DFT results

Within LAK on r2SCAN geometries, a Zn atom (bonded to 4 O; 2.81 Å from the defect) at interstitial H (charge +1; as a hydroxyl; nearest metals Zn at 2.3 Å, Ga at 2.4 Å, Zn at 2.8 Å, Zn at 2.9 Å and Zn at 3.1 Å) in amorphous InGaZnO4 of low density (5.53 g/cm³) (remark: such values missed their lab check; a learned potential made the glass) is found to have a ⁶⁷Zn C_Q of 14.2 MHz.